DFT results

| Formula | Symmetry | Case | Theory | Result |
|---|---|---|---|---|
| Co3Se4 | C2/m | (001) surface, 15.8 Å film | GGA-PBEsol | average distance from each atom to its closest neighbor 2.298 Å; film thickness t from the outermost nuclear positions 15.12 Å; separation of the closest pair of atoms 2.217 Å |
| tetragonal TiZrO₄ (100) | P4̄2₁m | film 9.5 angstroms in thickness | GGA-PBE | average distance from each atom to its closest neighbor 1.904 Å; film thickness t from the outermost nuclear positions 9.243 Å; separation of the closest pair of atoms 1.823 Å |
| trigonal CoNi₂Si₆ (112̄0) | P3̄m1 | film 7.6 angstroms in thickness | GGA-PBEsol | average distance from each atom to its closest neighbor 2.298 Å; film thickness t from the outermost nuclear positions 5.767 Å; separation of the closest pair of atoms 2.276 Å |
| monoclinic As₂S₃ | P2₁/c | two-dimensional structure, layer count 1 | PBE+D3(BJ) | average distance from each atom to its closest neighbor 2.285 Å; distance between the outermost atomic planes 2.680 Å; lattice constant a 4.221 Å; b-axis length 11.43 Å |
| CoHf | - | (110)-oriented film, ~9 Å thick, outermost Hf replaced by Sn | GGA-PBEsol | average distance from each atom to its closest neighbor 2.585 Å; distance between the outermost atomic planes 6.657 Å; substituent–host nearest-neighbor distance in the film 2.705 Å |
| Si₂N₂O | - | (110)-oriented film, ~14 Å thick, outermost N replaced by P | LDA | average distance from each atom to its closest neighbor 1.687 Å; distance between the outermost atomic planes 13.98 Å; substituent–host nearest-neighbor distance in the film 2.099 Å |
| ZnPb | Pm-3m | (110) surface, 7.8 Å film | GGA-PBE | average distance from each atom to its closest neighbor 3.128 Å; film thickness t from the outermost nuclear positions 5.095 Å; separation of the closest pair of atoms 3.119 Å |
| HfZrSe3Te | Pm | sheet, 1 layer | PBE+D3(BJ) | average distance from each atom to its closest neighbor 2.704 Å; distance between the outermost atomic planes 3.445 Å; lattice constant a 3.780 Å; b-axis length 6.548 Å |